[DFT (LDA)] SnBiSbTe4, 2D sheet, bilayer, one layer rotated by 180°, Te directly above Bi (remark: doubtful): electron affinity (EA) = 4.60 eV
[DFT-PBEsol] CdSc2Se4, sheet, two layers, parallel, Se over a deeper Se: electron affinity (EA) = 4.34 eV
[PBEsol+D3(BJ)] InS, 2D sheet, two monolayers stacked with a 180° twist, sulfur over hollow sites: electron affinity (EA) = 4.74 eV
[PBE+D3(BJ)] MoS2, 2D sheet, bilayer, one layer rotated by 180°, S directly above S: electron affinity (EA) = 4.15 eV
[DFT (r2SCAN)] PbSe, sheet, two layers, turned 180°, Pb over Pb (remark: doubtful): electron affinity (EA) = 5.83 eV
[DFT (LDA)] InGaSeTe, 2D sheet, bilayer, one layer rotated by 180°, Se directly above Te (remark: doubtful): electron affinity (EA) = 4.87 eV
[PBE+D3(BJ)] ScSbSeTe2, sheet, two layers, turned 180°, Te over Se (remark: doubtful): electron affinity (EA) = 5.60 eV
[PBEsol+D3(BJ)] BiSbTe3, 2D sheet, bilayer, one layer rotated by 180°, Te directly above Sb: electron affinity (EA) = 4.39 eV
[DFT-PBE] MoSSe, 2D sheet (remark: doubtful): electron affinity (EA) = 4.35 eV
[HSE06@PBE] GeSe, 2D sheet, two monolayers stacked with a 180° twist, germanium over hollow sites (remark: doubtful): electron affinity (EA) = 4.19 eV
[r2SCAN+D3(BJ)] ordered In0.5Ga0.5O, 2D sheet (remark: doubtful): electron affinity (EA) = 6.41 eV
[DFT (LDA)] MoSe2, 2D sheet, bilayer, one layer rotated by 180°, Se directly above Se: electron affinity (EA) = 4.13 eV
[DFT (r2SCAN)] MoSeTe, 2D sheet, bilayer, one layer rotated by 180°, Te directly above Mo (remark: doubtful): electron affinity (EA) = 4.89 eV
[PBE+D3] GaS, 2D sheet: electron affinity (EA) = 3.79 eV
[DFT (LDA)] PtSSe, 2D sheet, bilayer, 0° twist, Se atop S (remark: doubtful): electron affinity (EA) = 5.49 eV
[rev-vdW-DF2] SnBiSbS4, sheet, two layers, turned 180°, S over a deeper S (remark: doubtful): electron affinity (EA) = 5.33 eV